MACE-MPA-0 (machine-learned potential) predicts that rhombohedral CoNi2Sn4 (space group R-3m, no. 166) has a lowest optical phonon at the zone centre (negative if imaginary) of 83.71 cm⁻¹.
PET-OMAD-S (machine-learned potential) predicts that monoclinic CuS2Y (space group C2/m, no. 12) has a lowest optical phonon at the zone centre (negative if imaginary) of 84.15 cm⁻¹.
PET-OMat-S (machine-learned potential) gives Hf5Mo4 (space group P-3m1) a lowest optical phonon at the zone centre (negative if imaginary) of 68.57 cm⁻¹.
PET-OMat-S (machine-learned potential) gives monoclinic Cs4NiO4 (space group C2/m, no. 12) (remark: doubtful: it relaxed to a cell whose proportions differ from the given one's by over 8%) a lowest optical phonon at the zone centre (negative if imaginary) of 48.20 cm⁻¹.
DFT (PBEsol) gives Cr3W6Mo2 (space group C2/m) a lowest optical phonon at the zone centre (negative if imaginary) of 62.98 cm⁻¹.
DFT (PBEsol) predicts that rhombohedral GaIn6Sb7 (space group R3, no. 146) has a lowest optical phonon at the zone centre (negative if imaginary) of 43.95 cm⁻¹.
MACE-MPA-0 (machine-learned potential) predicts that tetragonal Al2GaN4Sc (space group I-4m2, no. 119) has a lowest optical phonon at the zone centre (negative if imaginary) of 109.5 cm⁻¹.
HSE06 hybrid DFT gives orthorhombic AlV2 (space group Cmcm, no. 63) a lowest optical phonon at the zone centre (negative if imaginary) of -127.4 cm⁻¹.